{"compound": "ZrRe2O8", "space_group": "P-3m1, #164", "method": "PBE+D3(BJ)", "softest optical mode frequency at q = 0 (negative if unstable) [cm^-1]": 42.98}
{"compound": "HfTi6N7", "space_group": "I4/mmm", "system": "+2% biaxial strain in the (001) plane", "method": "GFN1-xTB (tight binding)", "cell volume per atom [Å^3/atom]": 10}
{"compound": "AlGa3P2Sb2", "space_group": "Cm, #8", "method": "DFT (PBE)", "density of states N(E) averaged over approximately EF ± 0.2 eV [states/eV per atom]": 0.317}
{"compound": "GaAlO3", "space_group": "R3c, #161", "system": "-1.2% biaxial strain in the (0001) plane", "method": "PET-OMat-S (machine-learned potential)", "cell volume per atom [Å^3/atom]": 9}